Simulation summary

With LAK on r²SCAN geometries, we obtain for a Ga atom (bonded to 5 O; to 4 O without the defect; 3.33 Å from the defect) at an O vacancy holding two H (charge 0; as two H on metals; the missing O was bonded to 1 Ga and 3 Zn; nearest metals Ga at 1.8 Å, Zn at 2.0 Å, Zn at 2.2 Å, Zn at 2.2 Å and Ga at 3.0 Å) in amorphous oxide with a metal composition of In:Ga:Zn = 1:3:2 (remark: such values missed their lab check; a learned potential made the glass) a ⁷¹Ga C_Q of 5.9 MHz.
Calculations on a Ga atom (bonded to 5 O; 3.64 Å from the defect) at an O vacancy (charge +2; the missing O was bonded to 2 In, 1 Ga and 1 Zn; nearest metals In at 2.3 Å, Zn at 2.4 Å, In at 2.4 Å, Ga at 2.7 Å and Zn at 3.2 Å) in amorphous InGaZnO<sub>4</sub> quenched at 3 K/ps with HSE06 on r²SCAN geometries (remark: such values missed their lab check; a learned potential made the glass; the sign means little, as η is near 1) yield a ⁷¹Ga C_Q of -11.4 MHz.
With HSE06 on r²SCAN geometries, we obtain for a Ga atom (bonded to 4 O; 3.22 Å from the defect) at interstitial H (charge -1; as a hydroxyl; nearest metals Zn at 2.3 Å, Ga at 2.5 Å, Zn at 2.6 Å, In at 2.8 Å and Zn at 2.9 Å) in amorphous oxide with a metal composition of In:Ga:Zn = 4:2:3 (remark: such values missed their lab check; a learned potential made the glass; it may ionize in a larger cell; metals trap two of the electrons, and in HSE06 such forms are almost never as stable as charge +1; includes a lasting rearrangement of the glass) a ⁷¹Ga C_Q of 10.3 MHz.
With HSE06 on r²SCAN geometries, we obtain for a Ga atom (bonded to 5 O; to 4 O without the defect; 3.36 Å from the defect) at an O vacancy (charge +2; the missing O was bonded to 3 Ga; nearest metals Ga at 2.0 Å, Ga at 2.1 Å, Ga at 2.7 Å, Ga at 3.0 Å and Ga at 3.0 Å) in Ga<sub>2</sub>O<sub>3</sub> (amorphous) (remark: such values missed their lab check; a learned potential made the glass) a ⁷¹Ga C_Q of 10.0 MHz.
With r²SCAN with semicore states, we obtain for a Ga atom (bonded to 5 O at 1.89 to 2.02 Å) in amorphous In-Ga-Zn oxide (In:Ga:Zn = 1:2:1) (defect-free, quenched sample 1) (remark: such values missed their lab check; a learned potential made the glass) a ⁷¹Ga C_Q of 15.8 MHz.
Calculations on a Ga atom (bonded to 4 O; 3.08 Å from the defect) at interstitial H (charge +1; as a hydroxyl; nearest metals In at 2.4 Å, In at 2.5 Å, In at 2.6 Å, Ga at 3.1 Å and In at 3.1 Å) in amorphous oxide with a metal composition of In:Ga:Zn = 3:1:1 with LAK on r²SCAN geometries (remark: such values missed their lab check; a learned potential made the glass) yield a ⁷¹Ga C_Q of -18.7 MHz.
Calculations on a Ga atom (bonded to 4 O; 3.67 Å from the defect) at an O vacancy (charge 0; the missing O was bonded to 2 In and 2 Zn; nearest metals In at 1.6 Å, Zn at 1.8 Å, Zn at 2.1 Å, In at 2.3 Å and Ga at 3.7 Å) in amorphous In-Ga-Zn oxide (In:Ga:Zn = 5:1:6) with r²SCAN (remark: such values missed their lab check; a learned potential made the glass) yield a ⁷¹Ga C_Q of 32.4 MHz and an EFG asymmetry parameter η of 0.02.
With r²SCAN, we obtain for a Ga atom (bonded to 4 O at 1.83 to 1.88 Å) in amorphous oxide with a metal composition of In:Ga:Zn = 2:1:3 (defect-free, quenched sample 1) (remark: such values missed their lab check; a learned potential made the glass) a ⁷¹Ga C_Q of -19.6 MHz and an EFG asymmetry parameter η of 0.17.